Calculations on F on Se's site in GeAsSe (space group Pnna) with DD-RSH-CAM yield a nearest-neighbour F–Ge distance, charge state +1 of 1.90 Å, a displacement of F from the lattice site in charge state +1 of 0.86 Å, a nearest-neighbour F–Ge distance, charge state 0 of 1.75 Å, a displacement of F from the lattice site in charge state 0 of 0.82 Å, a nearest-neighbour F–Ge distance, charge state -1 of 1.83 Å and a displacement of F from the lattice site in charge state -1 of 1.07 Å.
Calculations on F in an interstitial position in rutile germanium dioxide (space group P42/mnm) with r2SCAN (remark: the guest may have taken a host atom's site; this charge state isn't settled) yield a nearest-neighbour F–Ge distance, charge state +2 of 2.01 Å.
With HSE06, we obtain for a substitutional F dopant in diamond-cubic germanium (space group Fd-3m) a nearest-neighbour F–Ge distance, charge state -2 of 1.83 Å, a displacement of F from the lattice site in charge state -2 of 1.38 Å, a nearest-neighbour F–Ge distance, charge state -3 of 1.84 Å and a displacement of F from the lattice site in charge state -3 of 1.41 Å.
Calculations on Se-site F in cristobalite-like germanium diselenide (space group I-42d) with r2SCAN+rVV10 yield a nearest-neighbour F–Ge distance, charge state +1 of 2.01 Å, a displacement of F from the lattice site in charge state +1 of 0.97 Å, a nearest-neighbour F–Ge distance, charge state 0 of 1.78 Å, a displacement of F from the lattice site in charge state 0 of 0.90 Å, a nearest-neighbour F–Ge distance, charge state -1 of 1.77 Å and a displacement of F from the lattice site in charge state -1 of 1.09 Å.